Computed values

compound & functional & remark & result \\
\hline
PbSnO$_3$/Ba$_{0.5}$Sr$_{0.5}$Zr$_{0.25}$Sn$_{0.75}$O$_3$ heterojunction, coherently strained to (001)-oriented PbSnO$_3$ & a dielectric-dependent hybrid+SOC & this method failed a lab check: barrier for electrons & conduction band offset E$_c$(Ba$_{0.5}$Sr$_{0.5}$Zr$_{0.25}$Sn$_{0.75}$O$_3$) − E$_c$(PbSnO$_3$) 1.095 eV \\
CdSe/Mg$_{0.125}$Cd$_{0.875}$Se heterojunction, coherently strained to (110)-oriented CdSe & HSE06+SOC & - & conduction band offset E$_c$(Mg0.125Cd0.875Se) − E$_c$(CdSe) 0.126 eV; valence band offset E$_v$(CdSe) − E$_v$(Mg0.125Cd0.875Se) 0.081 eV; theoretical bandgap of CdSe 1.387 eV; theoretical bandgap of Mg0.125Cd0.875Se 1.594 eV \\
CaZrO3/LaAl0.75Sc0.25O3 on PbTiO3(001) & a dielectric-dependent hybrid+SOC & this method failed a lab check: barrier for electrons & conduction band offset E$_c$(LaAl$_{0.75}$Sc$_{0.25}$O$_3$) − E$_c$(CaZrO$_3$) 0.184 eV \\
CdTe/CdS0.25Te0.75 on CdTe(001) & HSE06+SOC & - & conduction band offset E$_c$(CdS$_{0.25}$Te$_{0.75}$) − E$_c$(CdTe) -0.265 eV; valence band offset E$_v$(CdTe) − E$_v$(CdS$_{0.25}$Te$_{0.75}$) 0.059 eV; theoretical bandgap of CdTe 1.266 eV; theoretical bandgap of CdS$_{0.25}$Te$_{0.75}$ 1.060 eV \\
Al$_{0.5625}$In$_{0.4375}$As/Ga$_{0.6875}$In$_{0.3125}$As heterojunction, coherently strained to (001)-oriented InP & HSE06+SOC & - & conduction band offset E$_c$(Ga0.6875In0.3125As) − E$_c$(Al0.5625In0.4375As) -0.576 eV; valence band offset E$_v$(Al0.5625In0.4375As) − E$_v$(Ga0.6875In0.3125As) -0.363 eV; theoretical bandgap of Al0.5625In0.4375As 1.528 eV; theoretical bandgap of Ga0.6875In0.3125As 0.589 eV \\
PbZrO3/LaAl0.5Y0.5O3 on PbZrO3(001) & a dielectric-dependent hybrid+SOC & this method failed a lab check: barrier for electrons & conduction band offset E$_c$(LaAl$_{0.5}$Y$_{0.5}$O$_3$) − E$_c$(PbZrO$_3$) 2.166 eV \\
AlP/Ga$_{0.875}$Al$_{0.125}$As heterojunction, coherently strained to (001)-oriented AlP & HSE06+SOC & - & conduction band offset E$_c$(Ga0.875Al0.125As) − E$_c$(AlP) 0.580 eV; valence band offset E$_v$(AlP) − E$_v$(Ga0.875Al0.125As) -1.248 eV; theoretical bandgap of AlP 2.250 eV; theoretical bandgap of Ga0.875Al0.125As 1.582 eV \\
NaNbO$_3$/LaScO$_3$ heterojunction, coherently strained to (001)-oriented KNbO$_3$ & a dielectric-dependent hybrid+SOC & this method failed a lab check: barrier for electrons & conduction band offset E$_c$(LaScO$_3$) − E$_c$(NaNbO$_3$) 3.037 eV \\
Ga$_{0.75}$In$_{0.25}$P/Ge heterojunction, coherently strained to (110)-oriented Ge & HSE06+SOC & this method failed a lab check: barrier for electrons & conduction band offset E$_c$(Ge) − E$_c$(Ga0.75In0.25P) -0.232 eV \\
CdS/MgS heterojunction, coherently strained to (001)-oriented ZnSe & HSE06+SOC & - & conduction band offset E$_c$(MgS) − E$_c$(CdS) 1.495 eV; valence band offset E$_v$(CdS) − E$_v$(MgS) 1.003 eV; theoretical bandgap of CdS 2.041 eV; theoretical bandgap of MgS 4.539 eV \\
In0.3125Al0.1875Ga0.5Sb/In0.4375Al0.5625As0.4375Sb0.5625 on GaSb(001) & HSE06+SOC & - & conduction band offset E$_c$(In$_{0.4375}$Al$_{0.5625}$As$_{0.4375}$Sb$_{0.5625}$) − E$_c$(In$_{0.3125}$Al$_{0.1875}$Ga$_{0.5}$Sb) -0.074 eV; valence band offset E$_v$(In$_{0.3125}$Al$_{0.1875}$Ga$_{0.5}$Sb) − E$_v$(In$_{0.4375}$Al$_{0.5625}$As$_{0.4375}$Sb$_{0.5625}$) 0.506 eV; theoretical bandgap of In$_{0.3125}$Al$_{0.1875}$Ga$_{0.5}$Sb 0.676 eV; theoretical bandgap of In$_{0.4375}$Al$_{0.5625}$As$_{0.4375}$Sb$_{0.5625}$ 1.108 eV \\
Ge/Si0.53125Ge0.34375Sn0.125 on Ge(110) & HSE06+SOC & - & conduction band offset E$_c$(Si$_{0.53125}$Ge$_{0.34375}$Sn$_{0.125}$) − E$_c$(Ge) -0.170 eV; valence band offset E$_v$(Ge) − E$_v$(Si$_{0.53125}$Ge$_{0.34375}$Sn$_{0.125}$) 0.240 eV; theoretical bandgap of Ge 0.716 eV; theoretical bandgap of Si$_{0.53125}$Ge$_{0.34375}$Sn$_{0.125}$ 0.786 eV \\
Ge/AlAs$_{0.8125}$P$_{0.125}$Sb$_{0.0625}$ heterojunction, coherently strained to (110)-oriented Ge & HSE06+SOC & this method failed a lab check: barrier for electrons & conduction band offset E$_c$(AlAs$_{0.8125}$P$_{0.125}$Sb$_{0.0625}$) − E$_c$(Ge) -0.058 eV \\
Hg$_{0.1875}$Cd$_{0.8125}$S$_{0.875}$Se$_{0.125}$/Hg$_{0.6875}$Zn$_{0.3125}$S$_{0.4375}$Se$_{0.5625}$ heterojunction, coherently strained to (001)-oriented InP & HSE06+SOC & - & conduction band offset E$_c$(Hg$_{0.6875}$Zn$_{0.3125}$S$_{0.4375}$Se$_{0.5625}$) − E$_c$(Hg$_{0.1875}$Cd$_{0.8125}$S$_{0.875}$Se$_{0.125}$) -0.457 eV; valence band offset E$_v$(Hg$_{0.1875}$Cd$_{0.8125}$S$_{0.875}$Se$_{0.125}$) − E$_v$(Hg$_{0.6875}$Zn$_{0.3125}$S$_{0.4375}$Se$_{0.5625}$) -0.491 eV; theoretical bandgap of Hg$_{0.1875}$Cd$_{0.8125}$S$_{0.875}$Se$_{0.125}$ 1.612 eV; theoretical bandgap of Hg$_{0.6875}$Zn$_{0.3125}$S$_{0.4375}$Se$_{0.5625}$ 0.664 eV \\
Al$_{0.75}$Ga$_{0.25}$As$_{0.25}$Sb$_{0.75}$/AlSb heterojunction, coherently strained to (001)-oriented GaSb & HSE06+SOC & - & conduction band offset E$_c$(AlSb) − E$_c$(Al$_{0.75}$Ga$_{0.25}$As$_{0.25}$Sb$_{0.75}$) 0.108 eV; valence band offset E$_v$(Al$_{0.75}$Ga$_{0.25}$As$_{0.25}$Sb$_{0.75}$) − E$_v$(AlSb) 0.035 eV; theoretical bandgap of Al$_{0.75}$Ga$_{0.25}$As$_{0.25}$Sb$_{0.75}$ 1.313 eV; theoretical bandgap of AlSb 1.456 eV \\
Zn$_{0.5625}$Cd$_{0.4375}$S$_{0.4375}$Se$_{0.5625}$/ZnS$_{0.25}$Se$_{0.4375}$Te$_{0.3125}$ heterojunction, coherently strained to (001)-oriented GaAs & HSE06+SOC & - & conduction band offset E$_c$(ZnS$_{0.25}$Se$_{0.4375}$Te$_{0.3125}$) − E$_c$(Zn$_{0.5625}$Cd$_{0.4375}$S$_{0.4375}$Se$_{0.5625}$) 0.455 eV; valence band offset E$_v$(Zn$_{0.5625}$Cd$_{0.4375}$S$_{0.4375}$Se$_{0.5625}$) − E$_v$(ZnS$_{0.25}$Se$_{0.4375}$Te$_{0.3125}$) -0.666 eV; theoretical bandgap of Zn$_{0.5625}$Cd$_{0.4375}$S$_{0.4375}$Se$_{0.5625}$ 2.084 eV; theoretical bandgap of ZnS$_{0.25}$Se$_{0.4375}$Te$_{0.3125}$ 1.873 eV \\
InP$_{0.875}$As$_{0.125}$/MgTe$_{0.375}$S$_{0.625}$ heterojunction, coherently strained to (110)-oriented InP & HSE06+SOC & this method failed a lab check: barrier for electrons & conduction band offset E$_c$(MgTe0.375S0.625) − E$_c$(InP0.875As0.125) 0.954 eV \\
Ga$_{0.375}$Al$_{0.625}$Sb/AlSb heterojunction, coherently strained to (001)-oriented InAs & HSE06+SOC & - & conduction band offset E$_c$(AlSb) − E$_c$(Ga0.375Al0.625Sb) -0.036 eV; valence band offset E$_v$(Ga0.375Al0.625Sb) − E$_v$(AlSb) 0.174 eV; theoretical bandgap of Ga0.375Al0.625Sb 1.282 eV; theoretical bandgap of AlSb 1.419 eV \\
ZnTe/Cd$_{0.9375}$Hg$_{0.0625}$Se heterojunction, coherently strained to (110)-oriented ZnTe & HSE06+SOC & - & conduction band offset E$_c$(Cd0.9375Hg0.0625Se) − E$_c$(ZnTe) -1.424 eV; valence band offset E$_v$(ZnTe) − E$_v$(Cd0.9375Hg0.0625Se) 0.693 eV; theoretical bandgap of ZnTe 1.989 eV; theoretical bandgap of Cd0.9375Hg0.0625Se 1.258 eV \\
Pb$_{0.5}$Sr$_{0.5}$HfO$_3$/BiScO$_3$ heterojunction, coherently strained to (001)-oriented SrSn$_{0.75}$Ti$_{0.25}$O$_3$ & a dielectric-dependent hybrid+SOC & this method failed a lab check: barrier for electrons & conduction band offset E$_c$(BiScO3) − E$_c$(Pb0.5Sr0.5HfO3) -0.683 eV \\
β-AlGa$_{0.5}$In$_{0.5}$O$_3$/β-Al$_{0.5}$In$_{0.25}$Ga$_{1.25}$O$_3$ heterojunction, coherently strained to (010)-oriented β-In$_{0.25}$Ga$_{1.75}$O$_3$ & a dielectric-dependent hybrid+SOC & - & conduction band offset E$_c$(β-Al0.5In0.25Ga1.25O3) − E$_c$(β-AlGa0.5In0.5O3) 0.115 eV; theoretical bandgap of β-AlGa0.5In0.5O3 5.085 eV; theoretical bandgap of β-Al$_{0.5}$In$_{0.25}$Ga$_{1.25}$O$_3$ 5.067 eV \\
Ga$_{0.5}$Al$_{0.5}$As/Ga$_{0.125}$Al$_{0.875}$As heterojunction, coherently strained to (001)-oriented GaAs & HSE06+SOC & - & conduction band offset E$_c$(Ga0.125Al0.875As) − E$_c$(Ga0.5Al0.5As) -0.211 eV; valence band offset E$_v$(Ga0.5Al0.5As) − E$_v$(Ga0.125Al0.875As) 0.220 eV; theoretical bandgap of Ga0.5Al0.5As 1.956 eV; theoretical bandgap of Ga0.125Al0.875As 1.965 eV \\
KSb$_{0.75}$Ta$_{0.25}$O$_3$/CaZrO$_3$ heterojunction, coherently strained to (001)-oriented SrTiO$_3$ & a dielectric-dependent hybrid+SOC & this method failed a lab check: barrier for electrons & conduction band offset E$_c$(CaZrO3) − E$_c$(KSb0.75Ta0.25O3) 2.924 eV \\
In$_{0.125}$Al$_{0.0625}$Ga$_{0.8125}$As/AlAs heterojunction, coherently strained to (110)-oriented GaAs & HSE06+SOC & - & conduction band offset E$_c$(AlAs) − E$_c$(In$_{0.125}$Al$_{0.0625}$Ga$_{0.8125}$As) 0.147 eV; valence band offset E$_v$(In$_{0.125}$Al$_{0.0625}$Ga$_{0.8125}$As) − E$_v$(AlAs) 0.615 eV; theoretical bandgap of In$_{0.125}$Al$_{0.0625}$Ga$_{0.8125}$As 1.207 eV; theoretical bandgap of AlAs 1.969 eV \\